First-principles data

Crystal, Symmetry, Functional, Remark, Median photon energy hν for optical transitions [eV]
SiH4, C2/c, r2SCAN0, doubtful: the result may owe much to the strain of another method's geometry, 11.23